1. CoPa2O6 in Pbcn: r2SCAN+U (remark: the magnetic order is undecided) maximum on-site magnetic moment 2.59 μB, volume magnetization μ0M 0.00 T, min(E_non-FM) − EFM -1 meV per magnetic atom